At the B3LYP-D4/C-PCM with no outer waters level, [Ag(C2H7NO)(H2O)]⁺(aq) (distorted T-shaped, singlet, ligand bound by 1 alcohol OH and 1 amine N, protonated at coordinated alcohol O; ligand, in any protonation state: ethanolamine) shows a bond length d(Ag–N) to the amine donor of 2.171 Å, a bond length from Ag to the ligand's alcohol OH of 2.736 Å and an Ag–OH₂ distance of 2.201 Å.